Simulation summary

Calculations on the reaction C6H15Si* + H2O → C6H16OSi + H* at a full inhibitor layer of butyl(dimethylamino)dimethylsilane (bound by SiMe2(nBu)(NMe2) + H* → SiC6H15* + C2H7N; 2.5 per nm²) on amorphous HfO2 with 6.7 OH/nm² (slab cell with a surface area of 1.19 nm²) with HSE06-D3(BJ)//r2SCAN+rVV10 (remark: r2SCAN+rVV10 missed its lab check on layers' densities and losses; one patch of a glass that a learned potential made; other bonds change too) yield a ΔE_rxn (separated reactants → separated products) of 1.29 eV and an E_des of the gaseous product of 1.31 eV.